Simulation summary

MACE-MPA-0 (machine-learned potential) run on Cr3MnGa2 (space group P4mm) finished: lowest zone-center optical phonon frequency (negative if imaginary) = 111.8 cm⁻¹